Calculated properties

Task: estimate the WC result for SrCa2PbTe4 in P2/m.
Answer: calculated direct band gap 1.902 eV

Q: What does GGA-PBEsol give for tetragonal Sc5Ag4Li in No. 123?
A: The lowest zone-centre optic mode frequency (negative when imaginary) is 50.18 1/cm.

Q: What does r2SCAN+rVV10 give for orthorhombic Pb3CdS4 in No. 38?
A: The mean atomic volume is 25 A^3/atom.

Task: estimate the MACE-MPA-0 (machine-learned potential) result for rhombohedral Sc2In2AlN5 in No. 166 (R-3m chemical order, 25% hetero-pairs).
Answer: E_f -0.9 eV atom⁻¹

Q: What does r²SCAN give for tetragonal Cu8Ge in No. 139 (under biaxial strain of +1% in the (001) plane)?
A: The mean atomic volume is 12 A^3/atom.

Q: What does r2SCAN+D3(BJ) give for tetragonal Nb3Te2 in No. 139 (uniaxial strain ε = -0.75% along [110])?
A: The mean atomic volume is 22 A^3/atom.

Task: estimate the GFN1-xTB (tight binding) result for cubic ZrPt7 in No. 225 (uniaxial strain ε = +3% along [111]).
Answer: energy relative to the unstrained structure 1.170 meV atom⁻¹ and uniaxial stress σ (positive in tension) 0.923 GPa

Task: estimate the GGA-PBEsol result for hexagonal FeHg2Al3Ga3 in No. 189.
Answer: average DOS within approximately ±0.2 eV of the Fermi level 0.556 states/eV per atom, spin polarization ratio near the Fermi energy -16.95 % and maximum site-projected spin moment 0.582 μB